According to r2SCAN meta-GGA, an O atom (bonded to 2 In, 1 Ga and 1 Zn; 3.54 Å from the defect) at an O vacancy holding one H (charge -1; as H on metal; the missing O was bonded to 1 In, 1 Ga and 1 Zn; nearest metals In at 1.8 Å, Zn at 1.9 Å, Ga at 2.1 Å, In at 2.7 Å and In at 3.5 Å) in amorphous InGaZnO4 (remark: such values missed their lab check; a learned potential made the glass; it may ionize in a larger cell; metals trap two of the electrons, and in HSE06 such forms are almost never as stable as charge +1) has a quadrupole coupling C_Q of ¹⁷O of -2.21 MHz and a field-gradient asymmetry η of 0.30.